First-principles data

crystal & system & theory & remark & Ta 4f core-level binding energy shift relative to substitutional Ta on the Zr site in charge state +1 [eV] \\
\hline
monoclinic ZrO$_2$ & tantalum-on-zirconium substitution neighboring interstitial oxygen, charge -1, atom: Ta with 8 O at 1.97 to 2.44 Å, part of the defect & PBEsol ΔSCF on r²SCAN geometries & such values missed their lab check, which had only other elements; the frozen core may make Ta's shifts 10 to 20% too large & -0.60 \\